crystal; theory; remark; result
amorphous Zn78W15In7 oxide; r2SCAN with HSE06's shift; a learned potential made the glass; refractive index at 633 nm 2.069
amorphous (SiO2)0.742(Li2O)0.189(B2O3)0.069; r2SCAN+rVV10; a learned potential made the glass; "vL 5.81 km s⁻¹; transverse sound speed cT 3.46 km s⁻¹"
amorphous Sb32Se68 (at.%); r2SCAN+rVV10; "a learned potential made the glass; this method failed its lab check; its conductivities tend to be low"; "Allen–Feldman (AF) thermal conductivity at T = 300 K 0.163 W m⁻¹ K⁻¹; thermal diffusivity at 300 K 0.123 mm²/s"
amorphous Al2O3–La2O3–SiO2 (77.8 mol% Al2O3, 7.4 mol% La2O3, 14.8 mol% SiO2); r2SCAN+rVV10; a learned potential made the glass; ρ 3.47 g/cm³